Q: What does DFT-PBEsol give for orthorhombic Fe₂PtPd₃Ni₂ (Pmm2)?
A: The formation energy is -0.08 eV per atom.

Q: What does SevenNet-l3i5 (machine-learned potential) give for cubic CsRbZrCl₆ (F4̄3m)?
A: The formation energy is -2.01 eV per atom.

Q: What does DFT-PBE give for monoclinic Tb₂Cu₉Mn₃P₇ (Pm)?
A: The formation energy is -0.45 eV per atom.

Q: What does PBE+U give for RbCrOF3 (Pbam)?
A: The formation energy is -2.64 eV per atom.

Q: What does DFT-PBE give for hexagonal TaAs (P6₃mc) (remark: doubtful: it includes the strain energy of another functional's geometry)?
A: The formation energy is 0.21 eV per atom.

Q: What does DFT-r2SCAN give for Hf3WSi8 (Amm2)?
A: The formation energy is -0.36 eV per atom.

Q: What does DFT-PBEsol give for rhombohedral Li₂SnWS₆ (R3)?
A: The formation energy is -0.67 eV per atom.

Q: What does DFT-r2SCAN give for orthorhombic ZrGe₂SiO₈ (Pmmm)?
A: The formation energy is -2.36 eV per atom.

Task: estimate the DFT-PBE result for cubic YMn₄As₁₂ (Im3̄).
Answer: formation energy -0.28 eV per atom

Q: What does DFT-r2SCAN give for orthorhombic HfTiB₂ (Pmn2₁)?
A: The formation energy is -0.81 eV per atom.

Q: What does DFT-PBE give for orthorhombic MgCd₂SSe₂ (Imm2)?
A: The formation energy is -0.87 eV per atom.

Q: What does rSCAN give for TaW2ReSe8 (Pmm2) (remark: doubtful: it includes the strain energy of another functional's geometry)?
A: The formation energy is -0.58 eV per atom.

Task: estimate the DFT (LDA) result for orthorhombic In₅P₂As₂Sb (Imm2).
Answer: formation energy -0.16 eV per atom

Task: estimate the MACE-MPA-0 (machine-learned potential) result for orthorhombic NiCuAl (Pmmm).
Answer: formation energy 0.08 eV per atom

Task: estimate the DFT-r2SCAN result for orthorhombic Pb₂HfTiO₆ (Amm2).
Answer: formation energy -2.73 eV per atom

Q: What does DFT (LDA) give for a 2D slab of MoWTe₄ (remark: doubtful)?
A: The formation energy is -0.09 eV per atom.

Task: estimate the MACE-MPA-0 (machine-learned potential) result for Al2Ni (P-3m1).
Answer: formation energy -0.31 eV per atom

Q: What does SevenNet-0 (machine-learned potential) give for cubic CoRu₂ (Fm3̄m)?
A: The formation energy is 0.56 eV per atom.

Q: What does PBE+D3(BJ) give for Zn3Hg3Se2Te4 (P3m1) (remark: doubtful: it includes the strain energy of another functional's geometry)?
A: The formation energy is -0.24 eV per atom.

Q: What does DFT-PBE give for tetragonal AlTaO₄ (P4̄m2) (remark: doubtful: it includes the strain energy of another functional's geometry)?
A: The formation energy is -2.75 eV per atom.

Q: What does MACE-MPA-0 (machine-learned potential) give for cubic WRhCd₂ (Fm3̄m)?
A: The formation energy is 0.70 eV per atom.

Q: What does DFT-PBE give for Er9W4Mn (P63/mmc)?
A: The formation energy is 0.22 eV per atom.

Task: estimate the PET-MAD-S 1.6 (machine-learned potential) result for cubic TiPdAgSi (F4̄3m).
Answer: formation energy -0.24 eV per atom

Task: estimate the PBE+D3(BJ) result for monoclinic TaZrS₄ (P2/m).
Answer: formation energy -1.41 eV per atom

Task: estimate the MACE-MPA-0 (machine-learned potential) result for monoclinic YScLa₂O₆ (P2₁/c).
Answer: formation energy -3.65 eV per atom

Experiment gives TiO2 (phase not stated) a formation enthalpy of -944.7 kJ/mol (298 K).
Task: estimate the DFT-r2SCAN result for baddeleyite-type TiO2 (P21/c).
Answer: formation energy -3.29 eV per atom

Q: What does DFT-PBEsol give for monoclinic CoPt₂NiAl₄ (Pm)?
A: The formation energy is -0.78 eV per atom.

Task: estimate the MACE-MPA-0 (machine-learned potential) result for orthorhombic SnSiGe₂ (Pmm2).
Answer: formation energy 0.07 eV per atom

Task: estimate the DFT-PBEsol result for hexagonal VNbN₂ (P6̄m2).
Answer: formation energy -1.33 eV per atom

Task: estimate the rev-vdW-DF2 result for hexagonal BeAg₂SiC₂ (P6̄m2).
Answer: formation energy 0.60 eV per atom

Task: estimate the PBE+U result for Ag7VO6 (R3).
Answer: formation energy -0.72 eV per atom

Q: What does LAK give for ilmenite-type MnGeO₃ (R3̄) (remark: doubtful: it includes the strain energy of another functional's geometry)?
A: The formation energy is -2.00 eV per atom.